{"compound": "otherwise clean Si(001)-2×1, calculated in a cell of four dimers", "system": "reaction Cl* + H* → HCl(g) (recombinative desorption) at the two atoms of one dimer (Si-Cl and Si-H), surface cell area 1.18 nm²", "method": "rev-vdW-DF2//r²SCAN+rVV10", "remark": "not checked against measurements", "E_rxn to fully separated products [eV]": 2.66}
{"compound": "reaction Pt(CH3)(cod)* → Pt(CH3)* + cod* on Si-terminated PtSi(011) (axes b < a < c)", "system": "cod: 1,5-cyclooctadiene", "method": "RPBE//rev-vdW-DF2", "remark": "a much lower path may exist; DFT didn't follow the whole path", "energy barrier for the surface reaction from the adsorbed initial state [eV]": 1.42}
{"compound": "reaction Ni(CO)4(g) + 4 SiH3Cl(g) → NiSi2(s) + 2 SiCl2(g) + 4 CO(g) + 6 H2(g), per Ni(CO)4 consumed", "method": "RPBE//rev-vdW-DF2", "remark": "this method missed its lab check, putting depositions too far uphill", "ZPE-uncorrected reaction energy (electronic energies only) [eV]": 4.26, "Δ_rG at 200 °C, p_i = 1 bar for every gas [eV]": -0.34, "Δ_rG at 300 °C, p_i = 1 bar for every gas [eV]": -1.19, "Δ_rG at 400 °C, p_i = 1 bar for every gas [eV]": -2.05}
{"compound": "formation of iPr-amd* and SiCl* from SiClN(C(CH3)(NCH(CH3)2))(CH(CH3)2)* on the CoSi2(111) surface terminated by Si atoms", "system": "iPr-amd: N,N'-diisopropylacetamidinate", "method": "harmonic transition-state theory on RPBE//rev-vdW-DF2", "log10 of the forward rate constant in s⁻¹ at 200 °C": -2.2, "log10 of the forward rate constant in s⁻¹ at 300 °C": 0.4, "log10 of the forward rate constant in s⁻¹ at 400 °C": 2.3, "log10 of the site-normalized backward rate constant in s⁻¹ at unit coverages, 300 °C": 2.1}
{"compound": "SiCH3* + H* → CH4* + Si* step on the Si-terminated (10-12) facet of NbSi2", "method": "rev-vdW-DF2", "remark": "this method missed its lab check", "barrier height from the separately adsorbed reactants [eV]": 2.28}
{"compound": "a-In-Ga-Zn-O (In:Ga:Zn = 1:3:6) containing an H_i defect", "system": "154-atom supercell, sample 2", "method": "HSE06 (relaxed in HSE06) + transition-state theory with r²SCAN prefactors", "remark": "a learned potential made the glass; the activation energy is too high, to judge by measurements", "log10 D (cm²/s) at 100 °C, E_F at the CBM, with trapping in charge state -1": -18.1, "log10 D (cm²/s) at 200 °C, E_F at the CBM, with trapping in charge state -1": -14.4, "log10 D (cm²/s) at 300 °C, E_F at the CBM, with trapping in charge state -1": -12.0, "log10 D (cm²/s) at 400 °C, E_F at the CBM, with trapping in charge state -1": -10.3}
{"compound": "NHN* dissociation to N2* + H* at the (111) surface of molybdenum", "method": "rev-vdW-DF2", "N-H bond length in the transition state (breaking bond) [Å]": 1.27, "magnitude of the TS imaginary frequency with the slab atoms held fixed [cm-1]": 943, "net atomic Bader charges summed over the adsorbate in the transition state [e]": -1.13, "zero-point vibrational energy correction to the forward reaction barrier [eV]": -0.15}
{"compound": "alpha-quartz silica", "space_group": "P3221", "system": "substitutional scandium impurity at the silicon site, spin state with total moment 2 μB for defect charge +1 and 1 μB for defect charge 0, metastable form of the defect at charge +1", "method": "DD-r²SCAN", "remark": "the same atoms are lower as another defect", "(+/0) level relative to the valence band maximum [eV]": 2.07, "(+/0) level's depth below the conduction band minimum [eV]": 8.51}
{"compound": "the aqueous equilibrium [Ni(H2O)6]²⁺ + C7H5O2⁻ ⇌ [Ni(C7H5O2)(H2O)5]⁺ + H2O", "system": "ligand, in any protonation state: benzoate", "method": "ωB97M-V/SMD//B3LYP-D4 with no outer waters", "remark": "this method missed its lab check; the method's mean absolute error on like measurements is 8.1 log units", "base-10 logarithm of the binding constant K at 25 °C": 7.9, "ΔG° of reaction at 25 °C [kJ/mol]": -44.8}
{"compound": "amorphous InGaZnO4 with a low mass density of 5.24 g cm⁻³", "system": "24 In atoms, pristine, quenched model 8", "method": "HSE06 on r²SCAN geometries", "remark": "such values missed their lab check, which had only other elements; a learned potential made the glass", "average absolute nuclear quadrupole coupling constant C_Q of ¹¹⁵In across all sites [MHz]": 228, "magnitude of the ¹¹⁵In quadrupole coupling constant C_Q averaged over the 15 atoms with 5 O nearest neighbors [MHz]": 230, "magnitude of the ¹¹⁵In quadrupole coupling constant C_Q averaged over the 7 atoms with 6 O nearest neighbors [MHz]": 219}
{"compound": "reaction AlH(acac)* → Al(acac)* + H* on Rh(111)", "system": "acac: acetylacetonate", "method": "harmonic transition-state theory on optB88-vdW//rev-vdW-DF2", "remark": "the same calculation in rev-vdW-DF2 missed its lab check on barriers", "log10 of the forward rate constant in s⁻¹ at 200 °C": 12.6, "log10 of the forward rate constant in s⁻¹ at 300 °C": 12.7, "log10 of the forward rate constant in s⁻¹ at 400 °C": 12.8, "log10 of the site-normalized backward rate constant in s⁻¹ at unit coverages, 300 °C": 13.1}
{"compound": "HfO2:La,F (P21/c monoclinic) with 6.25% cation-site La and 3.12% anion-site F", "system": "no applied stress, one SQS realization with cell contents Hf30La2O62F2", "method": "HSE06 on r²SCAN+rVV10 geometries", "remark": "not checked against measurements", "energy above the polar orthorhombic phase (Pca2_1) [meV per formula unit]": -52.2}
{"compound": "4H-silicon carbide", "system": "substitutional selenium impurity at the carbon site, 4H, hexagonal carbon site, +2 charge state, defect density 1e20 cm⁻³, electron-phonon scattering neglected", "method": "r²SCAN + T-matrix and Boltzmann transport", "remark": "this method missed its lab check on dopants that give free carriers; the defect's scattering is probably a little low", "average phonon-defect relaxation rate 1/τ at 2 THz, force-constant change only [ns⁻¹]": 0.052, "average phonon-defect relaxation rate 1/τ at 3 THz, force-constant change only [ns⁻¹]": 0.27, "average phonon-defect relaxation rate 1/τ at 4 THz, force-constant change only [ns⁻¹]": 0.94, "average phonon-defect relaxation rate 1/τ at 6 THz, force-constant change only [ns⁻¹]": 7.3, "average phonon-defect relaxation rate 1/τ at 8 THz, force-constant change only [ns⁻¹]": 89, "average phonon-defect relaxation rate 1/τ at 12 THz, force-constant change only [ns⁻¹]": 64}
{"compound": "an O vacancy near the interface of Al2O3 on Al0.25Ga0.75N(0001)", "system": "4.8 Å into the amorphous Al2O3 from interface 1, the Ga face, (0001), of Al0.25Ga0.75N against Al2O3, total charge +1, reaction: H in the O vacancy → the vacancy + H on a nearby anion", "method": "HISS + transition-state theory with a kT/h prefactor", "remark": "one path at one site in one model; not checked against measurements", "base-10 logarithm of the zero-point-corrected forward rate in s⁻¹ at 125 °C": -20.5, "base-10 logarithm of the zero-point-corrected forward rate in s⁻¹ at 400 °C": -6.6, "log10 k_−1 (k_−1 in s⁻¹, reverse step, ZPE-corrected) at 125 °C": 4.8, "log10 k_−1 (k_−1 in s⁻¹, reverse step, ZPE-corrected) at 400 °C": 8.4}
{"compound": "gas-phase reaction AlH2(OiPr) → AlH3 + Me2CO", "method": "transition-state theory on ωB97M-V//PBE0-D3(BJ)", "remark": "not checked against measurements; the saddle lies below the separated products", "lg(k∞/s⁻¹) at T = 200 °C": -2.6, "lg(k∞/s⁻¹) at T = 300 °C": 0.9, "lg(k∞/s⁻¹) at T = 400 °C": 3.2}
{"compound": "formation of neutral [Cd(H2O2)(OH)2(H2O)2] plus H2O and H⁺ from the [Cd(HO2)(H2O)5]⁺ cation in water", "system": "ligand, in any protonation state: peroxide", "method": "DLPNO-CCSD(T)/CBS//B3LYP-D4 plus ωB97M-V/SMD solvation with no outer waters and a literature proton hydration energy", "remark": "the same calculation in ωB97M-V/SMD missed its lab check; the method's mean absolute error on like measurements is 4.4 log units; a structure keeps a stray imaginary mode", "pK_a at 25 °C": 10.5}
{"compound": "N occupying the oxygen site in amorphous 3:1:1 In-Ga-Zn oxide", "system": "averaged over sites", "method": "HSE06 (relaxed in HSE06)", "remark": "a learned potential made the glass; not checked against measurements, and a related check on crystals missed", "correlation energy U [eV]": -0.08}
{"compound": "gas-phase ion-pair formation e⁻ + SbH2(SiMe3) → SbH2⁻ + SiMe3⁺ + e⁻", "method": "PBE0-D3(BJ)//ωB97X-D3(BJ)", "remark": "not checked against measurements", "thermodynamic threshold energy at 0 K [eV]": 7.52}
{"compound": "non-crystalline Al2O3 with 7.2 surface OH groups per square nanometer", "system": "reaction C5H15N2Si* + H* → CH4 + C4H12N2Si* at a full inhibitor layer of tris(dimethylamino)(methyl)silane (bound by SiMe(NMe2)3 + H* → SiC5H15N2* + C2H7N; 1.8 per nm²), 1.11 nm² surface unit cell", "method": "transition-state theory on r²SCAN+rVV10", "remark": "this method missed its lab check on layers' densities and losses; one patch of a glass that a learned potential made; the slab has a lower form; with estimated vibrations", "log10 of net reaction events per site per second at 150 °C, disregarding competing reactions": -4.6, "log10 of net reaction events per site per second at 250 °C, disregarding competing reactions": -1.1, "log10 of net reaction events per site per second at 350 °C, disregarding competing reactions": 1.4, "log10 of net reaction events per site per second at 450 °C, disregarding competing reactions": 3.1}
{"compound": "a-In-Ga-Zn-O (In:Ga:Zn = 1:3:2) containing an H_i defect", "system": "averaged over sites", "method": "HSE06 (relaxed in HSE06) + transition-state theory with r²SCAN prefactors", "remark": "a learned potential made the glass; not checked against measurements; in r2SCAN it would probably ionise first at some sites; a larger cell would probably lower r2SCAN's barrier at some sites", "log10 hopping rate [s⁻¹], metal-bound H to OH, lowest-E_a hop, charge state -1, 100 °C": -0.9, "log10 hopping rate [s⁻¹], metal-bound H to OH, lowest-E_a hop, charge state -1, 250 °C": 3.0, "log10 hopping rate [s⁻¹], metal-bound H to OH, lowest-E_a hop, charge state -1, 400 °C": 5.3}
{"compound": "polar orthorhombic ZrO2 (S.G. 29, Pca21), 1.56% O site vacancies, uncompensated", "system": "epitaxial (111) film, +2% in-plane biaxial strain, Zr32O63 supercell, single domain, 1 = long axis, 3 = direction of P with fluorite as reference", "method": "GGA-PBEsol", "remark": "not checked against measurements", "substrate-clamped piezoelectric constant d33,f in the out-of-plane direction [pm/V]": -0.71}
{"compound": "atomic Cl adsorbed on Al/Ni-terminated NiAl(110) precovered with 8.5 Cl per nm²", "system": "0.94 nm² surface supercell", "method": "rev-vdW-DF2", "remark": "this method missed its lab check on clean surfaces", "ΔE_ads (negative for stable adsorption) [eV]": -2.45, "change in E_ads with respect to the pristine surface (positive = less strongly bound) [eV]": 0.87}
{"compound": "hydroxylated anatase TiO2(001) surface with 4.7 terminal OH per square nanometre", "system": "etch step *Ti + *OH + HCl(g) + H2O(g) → *Ti-Cl + H2O(g) + H2O(g) (HCl turning OH into H2O, with H2O as the proton's relay), surface unit cell of 1.28 nm²", "method": "rev-vdW-DF2//r²SCAN+rVV10", "remark": "not checked against measurements; a barrierless path may exist; a higher saddle may lie on the way; the saddle covers only a later part of the step", "E_TS − E_IS [eV]": 0.18, "E_TS relative to the separated reactants [eV]": -0.97, "overall activation barrier including product desorption (maximum energy increase from any state to a subsequent one) [eV]": 1.30}
{"compound": "gas-phase ligand exchange between MoO2Cl2 and Al(CH3)3 to form MoO2(CH3)Cl and Al(CH3)2Cl", "method": "CCSD(T)//ωB97X-D3(BJ)", "remark": "not checked against measurements; its basis overbinds saddles with such heavy atoms, so the barrier is probably too low", "enthalpic barrier at 298 K from infinitely separated reactants along the singlet reaction path [kJ/mol]": -33.5}